DFT results

Within GGA-PBEsol, NiCo2Se4 (space group I41/amd) is found to have an electronic density of states near the Fermi level (within about 0.4 eV) of 0.504 states/eV per atom.

Within r²SCANh, monoclinic Tl2SnF2Cl4 (space group C2/m, monoclinic) is found to have a theoretical electronic band gap of 4.0 eV.

The (11-20) surface of trigonal AuSnAs (gold tin arsenide) (space group P3m1, trigonal) (3.9 Å thick) was studied in r²SCAN, where its E_surf equals 0.6 J m⁻².

The (11-20) surface of hexagonal ordered Hf2CSi0.5Ge0.5 (space group P-6m2, hexagonal) (4.9 Å thick) was studied in HSE (remark: doubtful: it includes the strain energy of another functional's geometry), where its E_surf equals 2.4 J m⁻².